First-principles data

With PET-MAD-S 1.6 (machine-learned potential), we obtain for t-tellurium a lowest optical phonon at the zone centre (negative if imaginary) of 83.60 cm⁻¹. With MEAM (force field), we obtain for MnCo3 (Pm-3m) a shear modulus (Hill average) of 73.24 GPa, a Young's modulus (Hill average) of 194.7 GPa, an elastic constant C11 of 260.1 GPa, an elastic constant C12 of 154.9 GPa, an elastic constant C44 of 91.41 GPa and a Poisson's ratio (Hill average) of 0.329. With PBEsol, we obtain for MnP-type iron monoarsenide (Pnma, orthorhombic) (under biaxial strain of +1.5% in the (100) plane, other dimensions fixed) a net magnetic moment of 0.00 μB/atom. With PBEsol, we obtain for cubic F3SnTl (Pm-3m, cubic) (at a pressure of 3 GPa) a volume of 18.8 Å³/atom. With PBE, we obtain for Cu3Au-type HfIr3 a density of states within about 0.2 eV of the Fermi level of 0.722 states/eV per atom and a mean Fermi velocity of 4.798 10⁵ m/s. Calculations on Cu3Au-type Ni3Pt with PBE yield a volume of 12.3 Å³/atom. With r²SCAN+D3(BJ), we obtain for monoclinic CdO6Sn5 (Pm, monoclinic) a formation energy of -1.35 eV/atom. With MACE-MPA-0 (machine-learned potential), we obtain for tetragonal BiO6RuSr2 (P4/mmm, tetragonal) a formation energy of -1.83 eV/atom. Calculations on orthorhombic Ge2O8SiSn (Immm, orthorhombic) (biaxial ε_∥ = -1.6%, (010) plane) with PBEsol yield a hole mass (harmonic mean over directions) of 1.301 m_e, an energy relative to the unstrained cell of 10.40 meV/atom and a mean in-plane stress, positive in tension of -10.52 GPa. Calculations on rhombohedral Al2C3Hf5 (R-3m, rhombohedral) with PET-OMat-S (machine-learned potential) yield a lowest optical phonon at the zone centre (negative if imaginary) of 44.35 cm⁻¹. Calculations on trigonal C2SiTa (P3m1, trigonal) with PET-OMat-S (machine-learned potential) yield an elastic constant C44 of 30.07 GPa. Calculations on MgCd2ZnTe4 (P3m1) with PBEsol yield a density of 5.282 g/cm³, a mean distance to the nearest neighbour of 2.736 Å, a lattice constant a of 4.495 Å, a lattice constant c of 14.82 Å and a mean distance from the Te site to its 4 nearest neighbours of 2.763 Å. With optB88-vdW, we obtain for orthorhombic Cs4Ge3S3 (Fmm2, orthorhombic) (lattice fixed to that of Cs4Si3S3) a calculated band gap of 0.00 eV. With LAK, we obtain for rhombohedral AuCuO2 (R-3m, rhombohedral) (lattice fixed to that of LaCuO2) a density of states within about 0.2 eV of the Fermi level of 0.688 states/eV per atom and a mean Fermi velocity of 2.798 10⁵ m/s. Calculations on orthorhombic CoFeNiPd (Pmmm, orthorhombic) ([010] axis strained uniaxially by +3%) with SevenNet-l3i5 (machine-learned potential) yield a volume of 12.4 Å³/atom. Calculations on monoclinic FeLiO4Pd2 (C2/m, monoclinic) (under biaxial strain of +3% in the (010) plane, other dimensions fixed) with PBE yield a mean distance to the nearest neighbour of 1.939 Å, a shortest distance from O to its first shell of neighbours of 1.874 Å and a longest distance from O to its first shell of neighbours of 2.089 Å. With PBE, we obtain for Co3Ni2Ag (P-3m1) a formation energy of 0.16 eV/atom. Calculations on tetragonal O6SnSr2Ti (P4/mmm, tetragonal) (at a pressure of 7.5 GPa) with PBEsol (remark: doubtful) yield a hole mass (harmonic mean over directions) of 1.051 m_e. With MACE-MPA-0 (machine-learned potential), we obtain for MoFeP2 (P-3m1) a formation energy of -0.53 eV/atom. Calculations on Mg5ZrCr4O15 (Pmm2) with r²SCAN yield a largest spin moment on one atom of 2.020 μB. With PBE, we obtain for rhombohedral AlInO6Sc2 (R3, rhombohedral) (biaxial ε_∥ = +0.5%, (0001) plane) a mean electron effective mass of 0.49 m_e. Calculations on tetragonal Nb3P (I-42m, tetragonal) with PET-OMat-S (machine-learned potential) yield a volume of 16.7 Å³/atom. Calculations on NiAg2 (I4/mmm) with MACE-MPA-0 (machine-learned potential) yield an elastic constant C44 of 58.35 GPa, a Poisson's ratio (Hill average) of 0.336, a longitudinal speed of sound in a polycrystal of 3.948 km/s, a transverse speed of sound in a polycrystal of 1.960 km/s and an elastic Debye temperature of 262.0 K. With PBEsol, we obtain for cubic AgCl6Cs2Y (Fm-3m, cubic) (under biaxial strain of +2% in the (001) plane, other dimensions fixed) an energy relative to the unstrained cell of 3.959 meV/atom and a mean in-plane stress, positive in tension of 1.112 GPa. With SCAN, we obtain for lacunar spinel GaS8V4 (F-43m, cubic) (remark: doubtful: it includes the strain energy of another functional's geometry) a formation energy of -1.12 eV/atom. With PET-OMAD-S (machine-learned potential), we obtain for trigonal Cd2STe (P3m1, trigonal) (under biaxial strain of +1.5% in the (0001) plane, other dimensions fixed) (remark: without LO-TO splitting) a highest zone-center phonon frequency of 246 cm-1. Calculations on tetragonal CN3Ti4 (P4/mmm, tetragonal) with PBE yield a formation energy of -1.56 eV/atom. Calculations on hexagonal lanthanum oxysulphide (under biaxial strain of +2.4% in the (10-10) plane, other dimensions fixed) with PBE yield a hole mass (harmonic mean over directions) of 1.460 m_e, an energy relative to the unstrained cell of 15.58 meV/atom and a mean in-plane stress, positive in tension of 4.854 GPa. With PBEsol+D3, we obtain for tetragonal Ca2Cl2O2Zn (I4/mmm, tetragonal) (at a pressure of 5 GPa) a volume of 14.8 Å³/atom. Calculations on La2ScV (Pmm2) with PBE yield a density of states within about 0.2 eV of the Fermi level of 1.196 states/eV per atom, a mean Fermi velocity of 2.276 10⁵ m/s, a spin polarisation near the Fermi level of -14.72 % and a largest spin moment on one atom of 2.103 μB. Calculations on hexagonal BiCu (P63/mmc, hexagonal) with PBEsol yield a volume of 20.8 Å³/atom. With LDA, we obtain for tetragonal CoHfNiSi2 (I-4m2, tetragonal) (biaxial ε_∥ = -0.75%, (100) plane) a density of states within about 0.2 eV of the Fermi level of 0.756 states/eV per atom and a largest spin moment on one atom of 0.000 μB.